Simulation summary

| crystal | symmetry | system | theory | remark | result |
|---|---|---|---|---|---|
| ligand-exchange pathway from SiBr4 + AlCl3 to SiBr3Cl + AlBrCl2 in the gas phase | - | - | ωB97M-V//ωB97X-D3(BJ) | not checked against measurements | heat of reaction ΔH at 298 K -4.7 kJ mol⁻¹; Gibbs free energy of the products relative to the reactants at 100 °C and 1 bar -12.9 kJ mol⁻¹; Gibbs free energy of the products relative to the reactants at 200 °C and 1 bar -15.2 kJ mol⁻¹; Gibbs free energy of the products relative to the reactants at 300 °C and 1 bar -17.6 kJ mol⁻¹; Gibbs free energy of the products relative to the reactants at 400 °C and 1 bar -19.9 kJ mol⁻¹ |
| InGaZnO$_4$ quenched into the amorphous state at 270 K ps⁻¹ | - | In atom (bonded to 4 O; 3.71 Å from the defect) at an O vacancy (charge +2; the missing O was bonded to 1 In, 2 Ga and 1 Zn; nearest metals Ga at 2.1 Å, In at 2.2 Å, Ga at 2.3 Å, Zn at 2.4 Å and Ga at 3.6 Å) | r²SCAN | not checked against measurements; a learned potential made the glass; without the cell's charged background, about 0.2 eV higher per unit of positive charge; with the core hole its sign may differ | In 1s binding energy shift without final-state effects, relative to the In average in the defect-free film 0.60 eV; defect-induced initial-state shift in the In 1s binding energy of the same atom 0.10 eV |
| Ta substituting for W in an isolated 2H-WSe$_2$ monolayer biaxially stretched by 2% | - | - | HSE | such sites, shapes and spins missed their lab check | d$_{NN}$(Ta–Se), q = -1 2.58 angstrom; net atomic charge of Ta from Bader analysis, charge state -1 1.67 e |
| an adlayer of BH on Mo(110) | - | 1.12 nm² cell | RPBE//rev-vdW-DF2 | at best metastable in rev-vdW-DF2 | ΔE$_f$ per adsorbate at 23.2 nm^-2 vs. BH$_3$(g) and H$_2$(g), mean -1.05 eV |
| TaSi2 | P6222 | F trapped at a vacancy of Si, F next to 1 Si and 1 Ta, including the vacancy's formation, F taken from HF with release of H2, removed Si referred to the pure element | r²SCAN+rVV10 on rescaled r²SCAN geometries | not checked against measurements | dissolution energy neglecting zero-point vibrations 2.93 eV; dissolution energy with r2SCAN zero-point correction 2.87 eV |
| gaseous InBr3(PMe3) | - | name: tribromo(trimethylphosphine)indium | binary-encounter-Bethe (BEB) theory on Hartree-Fock orbitals with an ωB97M-V threshold | not checked against measurements | Maxwellian EII rate coefficient at kT_e = 2 eV 7.9e-16 m³/s; Maxwellian EII rate coefficient at kT_e = 3 eV 6.4e-15 m³/s; Maxwellian EII rate coefficient at kT_e = 5 eV 4.1e-14 m³/s; Maxwellian EII rate coefficient at kT_e = 10 eV 2e-13 m³/s |
| Al$_3$Hf intermetallic | No. 139 | interstitial Hf, tetragonal D0_22, defect forces one Al out of its lattice position | r²SCAN | - | defect relaxation volume (256-site supercell) 25.3 Å³; minimum interatomic distance between the defect atom and Hf 2.88 angstrom |
| silver | No. 225 | substitutional Si on the Ag site at the maximum of the generalized stacking fault energy (GSFE) curve for 1/6[11$\bar{2}$] slip on the (111) plane | RPBE on r²SCAN geometries | not checked against measurements | segregation energy at the site closest to the fault plane (negative = bound) -0.034 eV |
| the aqueous reaction HF + Te(GeH3)(GeH2OH) → TeH(GeH3) + GeH2F(OH) | - | undissociated molecules at 1 mol/L in pure water, no explicit solvent | PBE0-D3(BJ)/SMD//B3LYP-D4 | checked against only a few measurements; the continuum hydrates HF too weakly | ΔG$_{rxn}$ at 25 °C 0.0 kJ mol⁻¹ |
| bixbyite In2O3 | Ia-3 | Ga on In's site next to a vacancy of In, charge 0, spin 1/2, on the In site with 6 O at a mean 2.19 Å and the In site with 6 O at a mean 2.19 Å, about C1 symmetry, nucleus: In with 6 O at 2.10 to 2.47 Å, 3.33 Å from the atom with the most spin | HSE | - | C$_Q$(¹¹⁵In) 285 MHz; asymmetry of the EFG tensor 0.21; integrated spin magnetization in the atom's Voronoi volume -0.001 electrons; atomic s spin population ρ$_s$ (PAW sphere) -0.001 electrons; p-projected spin magnetization within the atom's PAW sphere -0.001 electrons; d-orbital spin population in the atom's PAW sphere 0.001 electrons |
| antipolar Pbca phase of Hf$_{0.5}$Zr$_{0.5}$O$_2$ with Sc substituted on 12.5% of the cation sites and 3.12% of the O sites vacant for charge compensation | - | relaxed lattice parameters and positions (zero stress), one Hf$_{14}$Zr$_{14}$Sc$_4$O$_{62}$ SQS, no configurational averaging | r²SCAN+rVV10 | - | effective coordination number (ECN) of Sc 6.4; mean bond distance of Sc to its bonded neighbours 2.138 angstrom; effective coordination number (ECN) of Hf 6.7; mean bond distance of Hf to its bonded neighbours 2.125 angstrom; effective coordination number (ECN) of Zr 6.6; mean bond distance of Zr to its bonded neighbours 2.139 angstrom |
| hydroxylated ($\bar{1}$11) surface of monoclinic ZrO$_2$, with 4.5 bridging OH groups per nm² | - | reaction O-H* + HfCl4 → O-HfCl3* + HCl, 10 Pa gas pressure, 1.33 nm² cell | transition-state theory on HSE06-D3(BJ)//r²SCAN+rVV10 | r2SCAN+rVV10 missed its lab check on sticking probabilities; a higher saddle may lie on the way; an unconfirmed saddle; includes a rearrangement of the surface; the saddle covers only part of the step; the saddle may be that of another motion; with estimated vibrations | Arrhenius activation energy of the reaction from the adsorbed state at 250 °C 1.08 eV; log10 of the first-order rate constant for reaction of the adsorbed species, in s⁻¹, at 250 °C 2.8 |
| amorphous In-Ga-Zn oxide (In:Ga:Zn = 1:2:1) | - | O atom (bonded to 2 In, 1 Ga and 1 Zn; 3.85 Å from the defect) at interstitial H (charge +1; as a hydroxyl; nearest metals Zn at 2.5 Å, Zn at 2.5 Å, Zn at 2.5 Å, Ga at 3.2 Å and Ga at 3.2 Å) | r²SCAN | not checked against measurements; a learned potential made the glass; without the cell's charged background, about 0.2 eV higher per unit of positive charge; with the core hole its sign may differ | O 1s binding energy shift without final-state effects, relative to the O average in the defect-free film -0.14 eV; defect-induced initial-state shift in the O 1s binding energy of the same atom 0.14 eV |
| NH$_2$⁻ + SnF(NH$_2$)$_2$ fragmentation channel of gas-phase SnF(NH$_2$)$_3$⁻ | - | - | ωB97M-V//ωB97X-D3(BJ) | not checked against measurements | E$_{diss}$ at 0 K 2.96 eV |
| F-terminated Si(100)-(2×1) (one F per dimer atom) | - | Zr atom (in Cl3Zr; bonded to 3 Cl, and to 3 F of the surface) of reacted ZrCl4 (split into Cl3FZr (with F from the slab, on F) and Cl (on Si)), surface concentration Γ = 0.85 nm⁻² | r²SCAN+rVV10 | other products may be lower | Zr-Cl bond length (min) 2.33 angstrom; Zr-Cl bond length (max) 2.35 angstrom; closest Zr–F contact distance to the surface 1.94 angstrom; max. Zr-F bond length (adsorbate-substrate) 2.63 angstrom; height relative to the topmost heavy atom of the surface before adsorption 1.4 angstrom |
| Sn in place of one Pd atom 1.9 Å below the Pd(100) surface | - | - | BEEF-vdW on rescaled rev-vdW-DF2 geometries | the same calculation in rev-vdW-DF2 missed its lab check on pure metals | ΔE$_{sub}$ for host + α-Sn(s) → Sn-substituted host + Pd(s) -2.34 eV; energy change on moving the impurity to this site from an equivalent site 3.9 Å below the surface -0.09 eV |
| CH$_2$CHC/Rh(211) adsorption system | - | - | rev-vdW-DF2 | - | Bader charge on the adsorbate (net) -0.38 e; ΔΦ$_{ads}$ at an area of 1.07 nm² per adsorbate -0.34 eV; highest harmonic vibrational frequency of the adsorbate 3087 cm-1 |
| amorphous In-Zn mixed oxide with a molar In-to-Zn ratio of 1:1 | - | O atom (bonded to 4 Zn; 2.96 Å from the defect) at an O vacancy (charge 0; the missing O was bonded to 2 In and 1 Zn; nearest metals In at 1.7 Å, Zn at 1.7 Å, In at 1.8 Å, Zn at 3.4 Å and Zn at 3.5 Å) | r²SCAN | such values missed their lab check; a learned potential made the glass | nuclear quadrupole coupling constant C_Q of ¹⁷O -1.12 MHz; asymmetry η$_Q$ of the quadrupole coupling tensor 0.84 |
| bare W(110) | - | C atom (in C6H5S; bonded to H and 2 C, and to W of the surface; C-C 1.44 Å, C-surface W 2.53 Å; one of 2 alike) of reacted PhSH (split into C6H5S (on W) and H (on W)), coverage 0.88 per nm² | r²SCAN ΔSCF on r²SCAN+rVV10 geometries | its lab check passed, but had no case like this; other products may be lower | C 1s binding energy (referenced to the Fermi level, calibrated to one measured line) 284.79 eV |
| AlH$_2$(CH$_3$) on the Al-terminated (100) surface of RuAl | - | - | rev-vdW-DF2 | - | minimum Al-Al bond length between adsorbate and surface 2.60 angstrom; closest Al(ads)–Ru(surf) contact 2.63 angstrom; closest H(ads)–Al(surf) contact 1.78 angstrom; d(Al–C) in the adsorbate 1.98 angstrom; d(C–H) in the adsorbate 1.10 angstrom; d(Al–H) in the adsorbate 1.75 angstrom |
| a free-standing (112) film of 8 cation layers cut from tetragonal (P42/nmc) HfO2 | - | indexed on a 3.6 × 3.6 × 5.2 Å cell, at +1.5% biaxial strain, bare | r²SCAN on r²SCAN+rVV10 geometries | not checked against measurements | energy of the equally strained parent crystal relative to the unstrained bulk monoclinic (P21/c) phase 156.4 meV per cation |
| the aqueous cleavage of the Si-O bond of Si(OSiH3)2(CH3)-OSiH3 (a cluster model of a low-k organosilicate) by water (helped by H3PO4) | - | 3 further explicit waters, etchant at 1 mol/L, associative path | ωB97M-V/C-PCM//B3LYP-D4 | this method missed its lab check | Gibbs energy change ΔG for forming the prereaction complex from the separated reactants at 25 °C 32.6 kJ mol⁻¹; free energy of the adduct intermediate relative to the isolated reactants at 25 °C 114.7 kJ mol⁻¹; ΔG$_{TS2}$ (Si-O breaking + 2 H transfers, T = 25 °C, relative to the free reactants) 117.5 kJ mol⁻¹; Gibbs energy ΔG of the post-reactive complex relative to the reactants at infinite separation (25 °C) 38.1 kJ mol⁻¹ |
| single gas-phase pair of neutral Ar and Os atoms | - | lowest electronic state found, classical scattering, repulsive part of the potential, Os projectile on a stationary Ar target, lab-frame energy | scalar-relativistic r²SCAN | not checked against measurements | S$_n$(E = 576 eV) 689 eV Å²; S$_n$(E = 1729 eV) 1300 eV Å²; S$_n$(E = 5762 eV) 2370 eV Å²; S$_n$(E = 17286 eV) 3670 eV Å² |
| HCOOH adsorbed on bare CoSi2(111), ending in a Si-Co-Si trilayer | - | coverage 0.91 per nm², intact | rev-vdW-DF2 | at best metastable, as a reacted form is lower in r2SCAN+rVV10 | shortest bond length between an O atom of the adsorbate and an Si atom of the surface 1.88 angstrom |
| SiGe (F-43m) with 6.25% of the Si atoms replaced by B (1.5×10²¹ cm⁻³) | - | ordered alloy, periodically repeated neutral dopants, lattice constants fixed at the undoped r2SCAN values, no SOC | LAK on r²SCAN geometries | the same calculation in HSE06 missed its lab check | theoretical Δ(E$_C$ − E$_V$) on doping for the host-like band edges -0.020 eV |
| pristine MgO (100) facet | - | surface Mg atom (bonded to 5 O, and to Cl of the adsorbate; 0.1 Å above the adsorbate-free surface's top heavy atom) beside intact adsorbed AlMe2Cl, surface concentration Γ = 0.71 nm⁻² | r²SCAN+rVV10 | - | Mg-O bond length (min) 2.03 angstrom; Mg-O bond length (max) 2.24 angstrom; Mg–Cl bond length to the adsorbate 2.57 angstrom |
| the gas-phase dissociative ionization e⁻ + MoCl5(NHMe) → MoCl4(NHMe) + Cl⁺ + 2 e⁻ | - | - | PBE0-D3(BJ)//ωB97X-D3(BJ) | not checked against measurements | 0 K thermochemical limit for the reaction 14.27 eV |
| bare Cu(111) | - | RuO4 adsorbed on a full inhibitor layer of trichloro(propyl)silane (bound by Si(nPr)Cl3 → SiC3H7Cl2* + Cl*; 2.0 per nm²), less one molecule per cell,, 1.48 nm² cell, gas at 10 Pa | transition-state theory on r²SCAN+rVV10 | not checked against measurements; with estimated vibrations | log10 θ$_{eq}$ of the intact molecule at 250 °C, neglecting reactions 0.0 |
| α-quartz SiO2(0001) with 9.7 geminal silanols per nm² | - | N atom (in C3H10N, which has no bond to the surface; bonded to 2 H and 2 C; donating 2 H bonds to O) of reacted HNEtMe (turned into C3H10N (with H from the slab, with no bond to the surface)), coverage 0.70 per nm² | PBEsol ΔSCF on r²SCAN+rVV10 geometries | not checked against measurements; other products may be lower | core-level N 1s binding-energy shift (relative to N bonded to H and 2 C in gaseous HNEtMe) 1.94 eV |
| the reaction SiClI2* → SiI2* + Cl* on Si-terminated IrSi(011) (axes b < a < c) | - | - | r²SCAN+rVV10//rev-vdW-DF2 | not checked against measurements | ΔE$_r$ (each adsorbed species calculated separately) -0.81 eV |
| [MoCl(OH)$_2$(H$_2$O)$_3$] species in an aqueous medium | - | octahedral, S = 3/2 | B3LYP-D4/C-PCM with no outer waters | - | maximum harmonic vibrational wavenumber 3811 cm-1 |
| gaseous ZnMe(tBu) | - | name: (tert-butyl)(methyl)zinc | ωB97M-V without VV10//ωB97X-D3(BJ) | not checked against measurements | electronic contribution to the mean static polarizability 13.7 Å³ |